DFT results

ordered CsCaSb₀.₅As₀.₅ (P4mm, tetragonal) by PET-MAD-S 1.6 (machine-learned potential) → volume 40.1 Å³ per atom
Al₃BN₃Sb (P3m1, trigonal) by r2SCAN+SOC → volume 13.0 Å³ per atom
ordered Ag₂In₀.₅Ga₀.₅O₄ (I4̄, tetragonal) by SG4 → volume 11.5 Å³ per atom
ordered K₀.₂Na₀.₈Br (R3̄m, rhombohedral) by HSE → volume 28.7 Å³ per atom
ordered Cs₀.₂₅K₀.₂₅Rb₀.₅MgAs (I4mm, tetragonal) by r²SCAN → volume 29.0 Å³ per atom
calcium magnesium silicide Ca₂MgSi₃ (R3̄m, rhombohedral) by vdW-DF3-opt1 → volume 19.6 Å³ per atom
rubidium gallium germanide RbGaGe (P6₃/mmc, hexagonal) by SevenNet-0+D3(BJ) (machine-learned potential) → volume 29.9 Å³ per atom
intermetallic Ti₃Os (Immm, orthorhombic) by r²SCAN → volume 15.8 Å³ per atom